When an O atom (neighbours Ga at 1.93 Å (which has 4 O), Zn at 1.99 Å (4 O), Zn at 2.01 Å (4 O), In at 2.32 Å (5 O)) in amorphous In-Ga-Zn oxide (In:Ga:Zn = 1:3:2) (defect-free, quenched sample 1, 1 eV broadening, energy scale calibrated to ZnO's measured peak) is calculated with r2SCAN with a full core hole (remark: not checked against measurements; a learned potential made the glass), the σ_peak (O K-edge absorption, 1st of 3 peaks) is 1.25 Mb, the X-ray absorption cross-section σ at the 2nd of 3 O K-edge peaks is 0.49 Mb and the O K-edge absorption cross section at the 3rd of 3 peaks is 0.43 Mb.

When gaseous Si(OH)2(OEt) (name: ethoxodihydroxosilicon) is calculated with CCSD(T)//ωB97X-D3(BJ) (remark: not checked against measurements), the ionization energy without geometry relaxation is 7.89 eV, the AIE is 6.35 eV, the vertical electron affinity (VEA) is 0.66 eV, the adiabatic electron affinity E_ea is 1.40 eV and the vertical photodetachment energy of the anion is 2.40 eV.

We ran scalar-relativistic LDA on an isolated Te⁰–I⁰ atom pair (lowest-lying state found, central collision (b = 0), energy in the centre-of-mass frame) (remark: not checked against measurements) and found that its distance of closest approach at 1000 eV is 0.744 Å and its distance of closest approach at 3000 eV is 0.535 Å.

We ran ωB97X-D3(BJ) on the gas-phase reaction MoO2Br2 + Si(OH)2(OSiH3)2 → MoO(OSi(OH)(OSiH3)2)(OH)Br2 (second reactant: a molecular model of a geminal silanol; surface modeled: silica) and found that its distance in the product between the formerly bonded H and O atoms is 4.08 Å, its Mayer bond order (MBO) of the cleaved H–O bond in the product is 0.00, its length of the newly formed Mo–O bond in the product is 1.83 Å, its Mo–O Mayer bond order in the product (new bond) is 1.00, its length of the newly formed H–O bond in the product is 0.96 Å and its H–O Mayer bond order in the product (new bond) is 0.93.

We ran RPBE ΔSCF on r2SCAN+rVV10 geometries on an O atom (in C2H4O; bonded to H and C, and to W of the surface) of reacted acetic acid (split into C2H4O (on W) and O (on W)) on clean W(110) surface (0.88 nm⁻² coverage) (remark: not checked against measurements; other products may be lower) and found that its oxygen 1s binding energy plus the work function of the adsorbate-free surface, relative to the 1s binding energy of oxygen bonded to hydrogen and carbon in AcOH vapor is -2.48 eV.

When B_C-O_i in 4H-silicon carbide (4H polytype, charge 0, spin 1/2, on the hexagonal site of C, about Cs symmetry, nucleus: C with 4 Si at 1.88 to 1.91 Å, 2.92 Å from the atom with the most spin) is calculated with r2SCAN on HSE06 geometries (remark: this charge is never the stable one; in a test radical the isotropic part was over 25% off the all-electron value), the isotropic HFCC for ¹³C is 96.6 MHz and the anisotropic ¹³C HFC A_aniso (A∥ = A_iso + 2A_aniso) is 9.96 MHz.

When the gas-phase dissociative ionization e⁻ + SiHClBr → SiHCl⁺ + Br + 2 e⁻ is calculated with B2GP-PLYP-D3(BJ)//ωB97X-D3(BJ) (remark: not checked against measurements), the thermodynamic threshold energy at 0 K is 11.70 eV.

We ran RPBE on r2SCAN+rVV10 geometries on a shorted capacitor of wurtzite Al0.75Sc0.25N (0001) between Cu(111) electrodes (8 cation planes thick, ordered alloy with zigzag chains of the rarer cation, fcc Cu strained to fit the film, abrupt single-domain model) (remark: the same calculation in HSE06 missed its lab check) and found that its electron Schottky barrier height with polarization pointing away from the interface is 1.90 eV, its n-type Schottky barrier with polarisation pointing towards the interface is 1.97 eV, its hole barrier height for polarization directed away from the interface is 1.82 eV and its hole SBH at the interface on the head side of the polarization vector is 1.75 eV.

We ran ωB97M-V/C-PCM//B3LYP-D4 on the aqueous cleavage of the Si-C bond of Si(OH)3-C≡CH (a cluster model of a low-k film, as made or after a plasma) by OH⁻ (1 M etchant, 3 more waters treated explicitly, associative channel) (remark: this method missed its lab check; the change with temperature is unreliable) and found that its log10 of the reaction rate per bond in 1/s from the Eyring equation at 80 °C with 1 M etchant is 4.5.

When amorphous indium gallium oxide (In:Ga = 2:1 in atomic ratio) with interstitial oxygen (at a site where it rests at charge 0 as a peroxide ion, with O bonded to Ga at 2.14 Å, In at 2.24 Å, In at 2.44 Å, and O bonded to Ga at 2.05 Å, In at 2.23 Å, In at 2.40 Å, In at 2.63 Å) is calculated with r2SCAN meta-GGA (remark: a learned potential made the glass; not checked against measurements, and a related check on crystals missed; the RPA puts such levels lower in energy; one site in one model), the trap depth E_c − E_t (0/2-) is 1.02 eV.

When the reaction CoCp2* → Co(cyclo[CCHCHCHCH])(Cp)* + H* on Al/Co-terminated CoAl(110) is calculated with optB88-vdW//rev-vdW-DF2 (remark: this method puts whole depositions too far uphill; the program warned about an electronic state), the Δ_rE for separately adsorbed species is -1.78 eV.

When Cu hopping between interstitial positions in hexagonal NbN (niobium nitride) (#187) is calculated with HSE06 on r2SCAN geometries (remark: not checked against measurements; a hybrid on so coarse a k-mesh is unreliable in a metal), the activation energy for migration within the (001) plane is 4.38 eV.

We ran HSE06 on r2SCAN+rVV10 geometries on non-polar orthorhombic (Pbcn) Hf0.5Zr0.5O2 with In on 3.12% of the cation sites and Ta on 3.12% of the cation sites (stress-free, one quasi-random Hf15Zr15InTaO64 cell) (remark: not checked against measurements) and found that its ΔE_HOMO relative to the polar Pca2_1 phase, aligned at the anions is -0.37 eV and its conduction-band offset relative to the polar Pca21 phase (anion-aligned) is 0.18 eV.

We ran GGA-PBEsol on monoclinic ZrO2 (P21/c) with Al on 6.25% of its metal sites, 1.56% of its O sites vacant as charge compensation and an extra 3.12% vacant without it (fully relaxed, single Zr30Al2O61 SQS) (remark: not checked against measurements) and found that its ΔE relative to the polar Pca2_1 phase is -13.1 meV per formula unit.

When SiH2CH3 adsorbed on the Si-terminated NbSi2(10-12) surface is calculated with RPBE//rev-vdW-DF2 (remark: the same calculation in rev-vdW-DF2 missed its lab check), the formation energy taking CH4(g), SiH4(g) and H2(g) as reference states is -0.07 eV.

When solid In(hfac)3 (molecular crystal, sp. gr. P21/c, Z(primitive) = 4, assumed isotypic with the Cr analogue) is calculated with r2SCAN+rVV10//rev-vdW-DF2 (remark: the same calculation in rev-vdW-DF2 missed its lab check on differences between like compounds), the magnitude of the static lattice energy (vibrations neglected) is 154.6 kJ mol⁻¹ and the molar enthalpy of sublimation at T = 298 K, taken as the electronic sublimation energy minus 2RT is 149.7 kJ mol⁻¹.

We ran HISS on a non-defective Si–O linkage near the a-SiO2/a-InGaZnO4 heterointerface (model 2) (2.1 Å into the amorphous SiO2 from interface 1, total charge 0, reaction: Si-O + H2O → Si-OH + H-O) (remark: one path at one site in one model; may include a change elsewhere in the stack; not checked against measurements) and found that its forward barrier height is 1.69 eV, its reverse reaction barrier is 1.08 eV and its energy of reaction (final minus initial state) is 0.61 eV.

We ran r2SCAN on r2SCAN+rVV10 geometries on a surface Ir atom (bonded to 9 Ir, and to Co of the adsorbate; level with the adsorbate-free surface's top heavy atom) beside intact adsorbed CoCp(CO)2 on clean Ir(111) surface (0.98 nm⁻² coverage) (remark: partly dissociated, with a bond stretched by over 18%; at best metastable, as a reacted form is lower) and found that its Ir Bader charge (ground state) is -0.06 e and its final-state Bader charge of Ir, including the core-hole charge is -0.21 e.

We ran r2SCAN+rVV10 on vacancy-compensated Y-doped HfO2 in the antipolar Pbca structure, 6.25% Y on cation sites, 1.56% V_O on O sites (fully relaxed, single Hf30Y2O63 SQS) and found that its shortest pseudocubic lattice parameter is 5.023 Å, its intermediate pseudocubic lattice parameter is 5.069 Å and its pseudocubic long-axis length is 5.234 Å.

When an Al atom (in CH3Al; bonded to C, and to 3 O of the surface) of reacted AlHMe2 (split into CH3Al (on O), H (on Al) and CH3 (on Al)) on pristine α-Al2O3(0001) (0.73 nm⁻² coverage) is calculated with PBEsol ΔSCF on r2SCAN+rVV10 geometries (remark: its lab check passed, but had no case like this; its calibration, in a metal, may not carry over; other products may be lower), the E_B(Al 2p3/2) (adsorbate-free surface E_vac = 0, calibrated to one experimental line) is 78.75 eV.

We ran ωB97M-V/SMD//B3LYP-D4 on the intermediate in the aqueous cleavage of the Si-O bond of Si((CH2)3NH2)(OH)2-OSiH3 (a cluster model of a low-k film or a silane's monolayer) by F⁻ (3 further explicit waters, etchant at 1 mol/L, associative path; at this point: adduct) and found that its Wiberg bond index of the Si–O bond to the leaving group is 0.53, its IAO charge on the central Si atom is 1.78 e, its IAO partial charge of the leaving oxygen atom is -1.02 e and its Wiberg bond index of the newly formed Si–F bond is 0.40.

We ran a collision-limit estimate on r2SCAN-D4//PBE0-D3(BJ) on the gas-phase reaction ReCp(CO)2(PH3) → ReCp(CO)(PH3) + CO (remark: not checked against measurements; a ground state's spin is unsure) and found that its log10 of an upper bound on the high-pressure rate constant in s⁻¹ at 200 °C is -17.2, its log10 of an upper bound on the high-pressure rate constant in s⁻¹ at 300 °C is -11.0 and its log10 of an upper bound on the high-pressure rate constant in s⁻¹ at 400 °C is -6.6.

We ran r2SCAN on r2SCAN+rVV10 geometries on a freestanding (101)-oriented tetragonal HfO2 (P42/nmc) thin film with a thickness of 6 cation layers (planes indexed in a 3.6 Å × 3.6 Å × 5.2 Å cell, no surface passivation, 1 substitutional Ca (Hf site, 2nd cation layer) and 1 vacant O site per 45 Å² cell) (remark: the same calculation in r2SCAN+rVV10 missed its lab check; the doped film is only metastable; the doped film is only metastable with the dopants in the middle) and found that its segregation energy from the film's middle (negative if favorable) is -0.809 eV per Ca.

We ran GGA-PBEsol on Mg3TiNi2 (Fd-3m) (r2SCAN structure) and found that its G/A (ballistic) across (001) is 0.321 ×10¹⁵ S/m², its G/A (ballistic) across (110) is 0.326 ×10¹⁵ S/m² and its G/A (ballistic) across (111) is 0.335 ×10¹⁵ S/m².